First-principles data

- calcium ruthenium nickel germanide Ca$_{2}$RuNiGe$_{2}$ in P-4m2, Fe-for-Ru substitution (Fe$_\text{Ru}$), 1 out of 4: PBEsol density of states within about 0.4 eV of the Fermi energy 0.656 states/eV per atom, spin polarization ratio near the Fermi energy 3.52 %, total spin moment m$_{s}$ of the cell 1.33 Bohr magnetons, maximum site-projected spin moment 1.393 Bohr magnetons
- indium gallium aluminum nitride InGa$_{3}$Al$_{3}$N$_{7}$ in R3m, neutral Ga vacancy (V$_\text{Ga}$) (site 1 of 3), supercell size: 42 atoms: PBEsol (remark: doubtful: the moment doesn't fit the electron count, so bands are partly filled on this k-mesh) total spin moment m$_{s}$ of the cell 2.817 Bohr magnetons, maximum site-projected spin moment 0.520 Bohr magnetons
- HfTiAl4 in F-43m: r²SCAN+SOC density of states within about 0.4 eV of the Fermi energy 0.372 states/eV per atom
- lutetium copper oxide LuCuO$_{2}$ in R-3m, (11-20) slab, 6.8 Å thick: AM05 (remark: doubtful: it includes the strain energy of another functional's geometry) surface energy per unit area 1.08 J m⁻²
- magnesium vanadium nitride MgVN$_{2}$ in R-3m, (11-20) slab, 5.8 Å thick: r²SCAN+D3(BJ)-ATM computed energy band gap 0.00 eV
- Ba$_{2}$GeO$_{2}$Te$_{2}$ (110) surface in P2$_{1}$/m, 9.3 Å thick: HSE06 computed minimum direct band gap 1.686 eV
- Ta6Co7 in R-3m: r²SCAN+rVV10 density of states within about 0.4 eV of the Fermi energy 1.086 states/eV per atom
- Ta$_{3}$NbMn$_{2}$Ru$_{6}$ intermetallic in I4mm: PBEsol density of states within about 0.4 eV of the Fermi energy 0.669 states/eV per atom, spin polarization ratio near the Fermi energy 14.76 %, maximum site-projected spin moment 3.558 Bohr magnetons, mixing enthalpy with respect to P4/mmm Ta$_{2}$MnRu$_{3}$ and P4/mmm Nb$_{2}$MnRu$_{3}$ -0.182 meV per atom